Computed values

At the G0W0@ωB97X-D3(BJ)//ωB97X-D3(BJ) level, gaseous AlH(NMe3) (name: hydrido(trimethylamine)aluminium) (remark: not checked against measurements) shows an ionization energy of occupied level 2, counted from the highest, degenerate levels grouped of 10.2 eV, an ionization energy of occupied level 3, counted from the highest, degenerate levels grouped of 12.2 eV, an ionization energy of occupied level 4, counted from the highest, degenerate levels grouped of 13.8 eV, an ionization energy of occupied level 5, counted from the highest, degenerate levels grouped of 14.1 eV, an ionization energy of occupied level 6, counted from the highest, degenerate levels grouped of 15.0 eV and an ionization energy of occupied level 7, counted from the highest, degenerate levels grouped of 16.9 eV.
According to G0W0@ωB97X-D3(BJ)//ωB97X-D3(BJ), gaseous PbS (name: lead monosulfide) (remark: not checked against measurements) has an ionization energy of occupied level 2, counted from the highest, degenerate levels grouped of 9.4 eV, an ionization energy of occupied level 3, counted from the highest, degenerate levels grouped of 15.1 eV and an ionization energy of occupied level 4, counted from the highest, degenerate levels grouped of 20.2 eV.
According to G0W0@ωB97X-D3(BJ)//ωB97X-D3(BJ), gaseous SnCl4(SMe2) (name: tetrachloro(dimethyl sulfide)tin) (remark: not checked against measurements) has an ionization energy of occupied level 2, counted from the highest, degenerate levels grouped of 11.2 eV, an ionization energy of occupied level 3, counted from the highest, degenerate levels grouped of 11.5 eV, an ionization energy of occupied level 4, counted from the highest, degenerate levels grouped of 11.9 eV, an ionization energy of occupied level 5, counted from the highest, degenerate levels grouped of 12.1 eV, an ionization energy of occupied level 6, counted from the highest, degenerate levels grouped of 12.4 eV and an ionization energy of occupied level 7, counted from the highest, degenerate levels grouped of 13.6 eV.
According to G0W0@ωB97X-D3(BJ)//ωB97X-D3(BJ), gaseous SnMe3(SiCl3) (name: trimethyl(trichlorosilyl)tin) (remark: not checked against measurements) has an ionization energy of occupied level 2, counted from the highest, degenerate levels grouped of 10.5 eV, an ionization energy of occupied level 3, counted from the highest, degenerate levels grouped of 11.6 eV, an ionization energy of occupied level 4, counted from the highest, degenerate levels grouped of 11.9 eV, an ionization energy of occupied level 5, counted from the highest, degenerate levels grouped of 12.6 eV, an ionization energy of occupied level 6, counted from the highest, degenerate levels grouped of 13.2 eV and an ionization energy of occupied level 7, counted from the highest, degenerate levels grouped of 14.1 eV.
At the G0W0@ωB97X-D3(BJ)//ωB97X-D3(BJ) level, gaseous Te(NEt2)(OH) (name: (diethylamido)(hydroxo)tellurium) (remark: not checked against measurements) shows an ionization energy of occupied level 2, counted from the highest, degenerate levels grouped of 8.9 eV, an ionization energy of occupied level 3, counted from the highest, degenerate levels grouped of 10.7 eV, an ionization energy of occupied level 4, counted from the highest, degenerate levels grouped of 12.2 eV, an ionization energy of occupied level 5, counted from the highest, degenerate levels grouped of 12.2 eV, an ionization energy of occupied level 6, counted from the highest, degenerate levels grouped of 12.6 eV and an ionization energy of occupied level 7, counted from the highest, degenerate levels grouped of 12.8 eV.
According to G0W0@ωB97X-D3(BJ)//ωB97X-D3(BJ), gaseous ZnCl(O2CH) (name: chloro(formato)zinc) (remark: not checked against measurements) has an ionization energy of occupied level 2, counted from the highest, degenerate levels grouped of 11.7 eV, an ionization energy of occupied level 3, counted from the highest, degenerate levels grouped of 12.2 eV, an ionization energy of occupied level 4, counted from the highest, degenerate levels grouped of 12.3 eV, an ionization energy of occupied level 5, counted from the highest, degenerate levels grouped of 12.6 eV, an ionization energy of occupied level 6, counted from the highest, degenerate levels grouped of 13.8 eV and an ionization energy of occupied level 7, counted from the highest, degenerate levels grouped of 16.0 eV.